Simulation summary

According to r2SCAN+rVV10, the point defect H(Se) in γ-InSe (space group R3m, no. 160) (on the 3a site with 3 In neighbours at a mean 2.65 Å) has a distance from the H atom to its nearest neighbour, In (charge -1) of 1.76 Å and a displacement of the H atom from the lattice site (charge -1) of 1.00 Å.